DFT results

Within r2SCAN+D3(BJ)-ATM, the (11-20) surface of ordered GaP0.5Sb0.5 (R3m) (6.2-Å-thick slab) is found to have an ionization potential (IP) of 5.12 eV.

Within LDA, a (100)-oriented slab of indium gallium aluminum arsenide (InGaAlAs3) (t_film ≈ 8 Å, surface ∥ parent {100}_tet, Sb replacing the outermost As) is found to have an ionization potential (IP) of 4.46 eV.

The (110) surface of rutile GeO2 (9.5-Å-thick slab) was studied in HSE06@PBE, where its ionization potential (IP) equals 9.05 eV.

The (100) surface of ordered Mg0.2Cd0.8Se (I-4m2) (6.4-Å-thick slab) was studied in PBE+D3(BJ), where its ionization potential (IP) equals 5.53 eV.

Within r2SCAN+rVV10, a 2D sheet of BiScSb2Te6 (Cm) (thickness of 2 layers) (remark: doubtful) is found to have an ionization potential (IP) of 5.75 eV.

Within r2SCAN, the (11-20) surface of ordered PbS0.5Se0.25Te0.25 (R3m) (4.4-Å-thick slab) is found to have an ionization potential (IP) of 5.03 eV.

A 2D sheet of ordered W0.5Mo0.5Te2 (Cm) (thickness of 2 layers) was studied in LDA (remark: doubtful), where its ionization potential (IP) equals 5.01 eV.

Within r2SCAN, a 2D sheet of GeSSe (P2/m) (thickness of 4 layers) is found to have an ionization potential (IP) of 5.92 eV.